Calculations on the reaction MoCl5 → MoCl4* + Cl* on clean Ru(0001) surface (surface cell area 1.01 nm², p = 10 Pa) with transition-state theory on r2SCAN+rVV10 (remark: this method missed its lab check on sticking probabilities) yield a log10 of the net rate per site in s⁻¹, ignoring competing reactions (150 °C) of 4.2, a log10 of the net rate per site in s⁻¹, ignoring competing reactions (250 °C) of 4.1, a log10 of the net rate per site in s⁻¹, ignoring competing reactions (350 °C) of 4.1 and a log10 of the net rate per site in s⁻¹, ignoring competing reactions (450 °C) of 4.1. Calculations on the reaction [C4H10N]H* + Ru(EtCp)2 → [C4H10N]Ru(EtCp)* + EtCpH (Ru(EtCp)2 = bis(ethylcyclopentadienyl)ruthenium) at a full inhibitor layer of butylamine (bound by BuNH2 → C4H11N*; 1.7 per nm²) on amorphous Si3N4 with 4.3 NH2 and 4.3 NH per nm² (1.16 nm² cell, gas at 10 Pa) with transition-state theory on optB88-vdW//r2SCAN+rVV10 (remark: not checked against measurements; a spectator ligand has slipped on or left its metal; an unconfirmed saddle; its edge-sharing tetrahedra may be unusually reactive; one patch of a glass that a learned potential made; other bonds change too; the slab has a lower form; with estimated vibrations) yield a log10 of the net rate per site in s⁻¹, ignoring competing reactions (150 °C) of -26.5, a log10 of the net rate per site in s⁻¹, ignoring competing reactions (250 °C) of -21.0 and a log10 of the net rate per site in s⁻¹, ignoring competing reactions (350 °C) of -17.8. With transition-state theory on optB88-vdW//r2SCAN+rVV10, we obtain for the reaction Mo(NtBu)2(NMe2)2 → Mo(NtBu)2(NMe2)* + NMe2* (Mo(NtBu)2(NMe2)2 = bis(tert-butylimido)bis(dimethylamido)molybdenum) at a full inhibitor layer of bis(dimethylamino)dimethylsilane (bound by SiMe2(NMe2)2 → SiC4H12N* + C2H6N*; 1.3 per nm²) on clean W(110) surface (surface cell area 1.48 nm², p = 10 Pa) (remark: not checked against measurements; a product has no bond to the surface, and might desorb; the inhibitors move aside, over an unknown barrier; with estimated vibrations) a log10 of the net rate per site in s⁻¹, ignoring competing reactions (150 °C) of -36.4, a log10 of the net rate per site in s⁻¹, ignoring competing reactions (250 °C) of -30.7 and a log10 of the net rate per site in s⁻¹, ignoring competing reactions (350 °C) of -26.8. Calculations on the reaction MoO2Br2 → MoO2Br* + Br* at a full inhibitor layer of butanethiol (bound by BuSH → C4H9S* + ½ H2; 5.6 per nm²) on clean TiN(100) surface (surface cell area 1.78 nm², p = 10 Pa) with transition-state theory on optB88-vdW//r2SCAN+rVV10 (remark: not checked against measurements; from a constrained structure, not a true saddle; other bonds change too; the inhibitors move aside, over an unknown barrier; the product can fall back, so it assumes a further step that takes 1 s; the reference layer relaxed to a lower form; the top may be a constrained point on the way into the layer; with estimated vibrations) yield a log10 of the net rate per site in s⁻¹, ignoring competing reactions (250 °C) of -10.3, a log10 of the net rate per site in s⁻¹, ignoring competing reactions (400 °C) of -8.2 and a log10 of the net rate per site in s⁻¹, ignoring competing reactions (550 °C) of -8.4. Calculations on the reaction [C3H7O]* + HfCp(NMe2)3 → NMe2* + [C3H7O]Hf(C5H5)(NMe2)2 (HfCp(NMe2)3 = (cyclopentadienyl)tris(dimethylamido)hafnium) at a full inhibitor layer of isopropanol (bound by iPrOH + OH* → C3H7O* + H2O; 5.0 per nm²) on a-HfO<sub>2</sub> with a surface OH coverage of 6.7 per nm² (surface cell area 1.19 nm², p = 10 Pa) with transition-state theory on HSE06-D3(BJ)//r2SCAN+rVV10 (remark: not checked against measurements; from a constrained structure, not a true saddle; one patch of a glass that a learned potential made; the final products' energy is unknown; with estimated vibrations) yield a log10 of the net rate per site in s⁻¹, ignoring competing reactions (150 °C) of -59.2, a log10 of the net rate per site in s⁻¹, ignoring competing reactions (250 °C) of -49.2 and a log10 of the net rate per site in s⁻¹, ignoring competing reactions (350 °C) of -42.5. With transition-state theory on ωB97M-V//r2SCAN+rVV10, we obtain for the reaction O-H* + MoO2Cl2 → O-MoO2Cl* + HCl at a full inhibitor layer of butylamine (bound by BuNH2 + OH* → C4H10N* + H2O; 3.6 per nm²), less one molecule per cell, on a-Al<sub>2</sub>O<sub>3</sub> with a surface OH coverage of 7.2 per nm² (surface cell area 1.11 nm², p = 10 Pa) (remark: not checked against measurements; an unconfirmed saddle; one patch of a glass that a learned potential made; the separated products may be too high; the slab has a lower form; with estimated vibrations) a log10 of the net rate per site in s⁻¹, ignoring competing reactions (250 °C) of 3.7, a log10 of the net rate per site in s⁻¹, ignoring competing reactions (400 °C) of 2.8 and a log10 of the net rate per site in s⁻¹, ignoring competing reactions (550 °C) of 2.2. Calculations on the reaction [C4H10O3P]* + Mo(cht)(CO)3 → [C4H10O3P]Mo(cht)(CO)2* + CO (Mo(cht)(CO)3 = tricarbonyl(cycloheptatriene)molybdenum) at a full inhibitor layer of butylphosphonic acid (bound by BuPO3H2 → PC4H10O3* + ½ H2; 5.9 per nm²) on clean Mo(110) surface (surface cell area 1.54 nm², p = 10 Pa) with transition-state theory on optB88-vdW//r2SCAN+rVV10 (remark: not checked against measurements; from a constrained structure, not a true saddle; the final products' energy is unknown; with estimated vibrations) yield a log10 of the net rate per site in s⁻¹, ignoring competing reactions (150 °C) of -79.8, a log10 of the net rate per site in s⁻¹, ignoring competing reactions (250 °C) of -65.4 and a log10 of the net rate per site in s⁻¹, ignoring competing reactions (350 °C) of -55.6. Calculations on the reaction HfCl4 → HfCl3* + Cl* at a full inhibitor layer of pyridine (bound by pyridine → C5H4N* + H*; 3.8 per nm²), less one molecule per cell, on clean (001) surface of C54-TiSi<sub>2</sub> (surface cell area 1.57 nm², p = 10 Pa) with transition-state theory on rev-vdW-DF2//r2SCAN+rVV10 (remark: not checked against measurements; a higher saddle may lie on the way; the product can fall back, so it assumes a further step that takes 1 s; the slab has a lower form; with estimated vibrations) yield a log10 of the net rate per site in s⁻¹, ignoring competing reactions (150 °C) of -10.6, a log10 of the net rate per site in s⁻¹, ignoring competing reactions (250 °C) of -11.3 and a log10 of the net rate per site in s⁻¹, ignoring competing reactions (350 °C) of -11.6. With transition-state theory on HSE06-D3(BJ)//r2SCAN+rVV10, we obtain for the reaction [C2H3O2]* + Hf(NO3)4 → NO3* + [C2H3O2]Hf(NO3)3 at a full inhibitor layer of acetic acid (bound by AcOH + OH* → C2H3O2* + H2O; 3.4 per nm²) on a-SiO<sub>2</sub> with a surface OH coverage of 4.1 per nm² (surface cell area 1.45 nm², p = 10 Pa) (remark: not checked against measurements; an unconfirmed saddle; one patch of a glass that a learned potential made; the slab has a lower form; with estimated vibrations) a log10 of the net rate per site in s⁻¹, ignoring competing reactions (150 °C) of -12.3, a log10 of the net rate per site in s⁻¹, ignoring competing reactions (250 °C) of -10.7 and a log10 of the net rate per site in s⁻¹, ignoring competing reactions (350 °C) of -9.5. With transition-state theory on rev-vdW-DF2//r2SCAN+rVV10, we obtain for the reaction O-H* + HfCp(NMe2)3 → O-Hf(C5H5)(NMe2)2* + HNMe2 (HfCp(NMe2)3 = (cyclopentadienyl)tris(dimethylamido)hafnium) on OH-terminated a-WO<sub>3</sub> (4.1 OH/nm²) as a model for tungsten native oxide (surface cell area 1.46 nm², p = 10 Pa) (remark: this method missed its lab check on sticking probabilities; an upper limit; no saddle was found; one patch of a glass that a learned potential made) a log10 of the net rate per site in s⁻¹, ignoring competing reactions (150 °C) of 4.1, a log10 of the net rate per site in s⁻¹, ignoring competing reactions (250 °C) of 4.1, a log10 of the net rate per site in s⁻¹, ignoring competing reactions (350 °C) of 4.0 and a log10 of the net rate per site in s⁻¹, ignoring competing reactions (450 °C) of 4.0. Calculations on the reaction O-H* + MoCl5 → O-MoCl4* + HCl at a full inhibitor layer of (dimethylamino)trimethylsilane (bound by SiMe3(NMe2) + H* → SiC3H9* + C2H7N; 3.9 per nm²), less one molecule per cell, on amorphous Ta2O5 with 4.7 OH per nm² (1.27 nm² cell, gas at 10 Pa) with transition-state theory on HSE06-D3(BJ)//r2SCAN+rVV10 (remark: not checked against measurements; a product has no bond to the surface, and might desorb; a surface atom is drawn up, over an unknown barrier; from a constrained structure, not a true saddle; one patch of a glass that a learned potential made; the slab has a lower form; the true top may be higher; with estimated vibrations) yield a log10 of the net rate per site in s⁻¹, ignoring competing reactions (250 °C) of -8.9, a log10 of the net rate per site in s⁻¹, ignoring competing reactions (400 °C) of -7.0 and a log10 of the net rate per site in s⁻¹, ignoring competing reactions (550 °C) of -5.8. With transition-state theory on rev-vdW-DF2//r2SCAN+rVV10, we obtain for the reaction Si2H6 → SiH3* + SiH3* on buckled-dimer p(2×2) phase of the clean Si<sub>0.5</sub>Ge<sub>0.5</sub> (100) face (surface cell area 1.22 nm², p = 10 Pa) (remark: this method missed its lab check on sticking probabilities; a lower path may exist; one random arrangement of the alloy; with estimated vibrations) a log10 of the net rate per site in s⁻¹, ignoring competing reactions (150 °C) of -3.2, a log10 of the net rate per site in s⁻¹, ignoring competing reactions (250 °C) of -2.7, a log10 of the net rate per site in s⁻¹, ignoring competing reactions (350 °C) of -2.3 and a log10 of the net rate per site in s⁻¹, ignoring competing reactions (450 °C) of -2.0. With transition-state theory on r2SCAN+rVV10, we obtain for the reaction O-H* + MoO2Cl2 → O-MoO2Cl* + HCl at a full inhibitor layer of bis(dimethylamino)dimethylsilane (bound by SiMe2(NMe2)2 + H* → SiC4H12N* + C2H7N; 2.3 per nm²), less one molecule per cell, on hydroxylated monoclinic ZrO2(-111), with 4.5 bridging OH per nm² (1.33 nm² cell, gas at 10 Pa) (remark: not checked against measurements; from a constrained structure, not a true saddle; the true top may be higher; with estimated vibrations) a log10 of the net rate per site in s⁻¹, ignoring competing reactions (250 °C) of 4.2, a log10 of the net rate per site in s⁻¹, ignoring competing reactions (400 °C) of 4.2 and a log10 of the net rate per site in s⁻¹, ignoring competing reactions (550 °C) of 4.1. With transition-state theory on r2SCAN+rVV10, we obtain for the reaction H2 → H* + H* on clean Cu(111) surface (surface cell area 0.88 nm², p = 10 Pa) (remark: this method missed its lab check on barriers; assumes that the H is carried off) a log10 of the net rate per site in s⁻¹, ignoring competing reactions (150 °C) of -0.3, a log10 of the net rate per site in s⁻¹, ignoring competing reactions (250 °C) of 0.4, a log10 of the net rate per site in s⁻¹, ignoring competing reactions (350 °C) of 0.8 and a log10 of the net rate per site in s⁻¹, ignoring competing reactions (450 °C) of 1.2. Calculations on the reaction aniline → NHPh* + H* (by N-H scission, opening one of the surface's Si-Si bonds) on 2×1 reconstruction of Si(100) with one NH<sub>2</sub> and one H coadsorbed on each dimer and NH<sub>2</sub> at the same end of every dimer in a row (surface cell area 1.18 nm², p = 10 Pa) with transition-state theory on optB88-vdW//r2SCAN+rVV10 (remark: r2SCAN+rVV10 missed its lab check on sticking probabilities; the product can fall back, so it assumes a further step that takes 1 s; the saddle covers only part of the step) yield a log10 of the net rate per site in s⁻¹, ignoring competing reactions (150 °C) of -7.6, a log10 of the net rate per site in s⁻¹, ignoring competing reactions (250 °C) of -6.6, a log10 of the net rate per site in s⁻¹, ignoring competing reactions (350 °C) of -7.3 and a log10 of the net rate per site in s⁻¹, ignoring competing reactions (450 °C) of -8.1. With transition-state theory on optB88-vdW//r2SCAN+rVV10, we obtain for the reaction O-H* + HfCp(NMe2)3 → O-Hf(C5H5)(NMe2)2* + HNMe2 (HfCp(NMe2)3 = (cyclopentadienyl)tris(dimethylamido)hafnium) on a-TiO<sub>2</sub> with a surface OH coverage of 4.1 per nm² (surface cell area 1.46 nm², p = 10 Pa) (remark: r2SCAN+rVV10 missed its lab check on sticking probabilities; an upper limit; no saddle was found; one patch of a glass that a learned potential made; the adsorbed molecule has a nearly broken bond) a log10 of the net rate per site in s⁻¹, ignoring competing reactions (150 °C) of 4.1, a log10 of the net rate per site in s⁻¹, ignoring competing reactions (250 °C) of 4.1, a log10 of the net rate per site in s⁻¹, ignoring competing reactions (350 °C) of 4.0 and a log10 of the net rate per site in s⁻¹, ignoring competing reactions (450 °C) of 4.0. With transition-state theory on optB88-vdW//r2SCAN+rVV10, we obtain for the reaction Hf(NMe2)4 → C8H23HfN4* + H* (by C-H scission; Hf(NMe2)4 = tetrakis(dimethylamido)hafnium) at a full inhibitor layer of acetic acid (bound by AcOH + OH* → C2H3O2* + H2O; 3.8 per nm²) on disordered RuO2 layer on Ru(0001), with 3.8 OH per nm² (a model of ruthenium's native oxide) (1.57 nm² cell, gas at 10 Pa) (remark: not checked against measurements; a product has no bond to the surface, and might desorb; its electronic state is in doubt; one patch of a glass that a learned potential made; the product can fall back, so it assumes a further step that takes 1 s; with estimated vibrations) a log10 of the net rate per site in s⁻¹, ignoring competing reactions (150 °C) of -6.5, a log10 of the net rate per site in s⁻¹, ignoring competing reactions (250 °C) of -8.7 and a log10 of the net rate per site in s⁻¹, ignoring competing reactions (350 °C) of -10.3.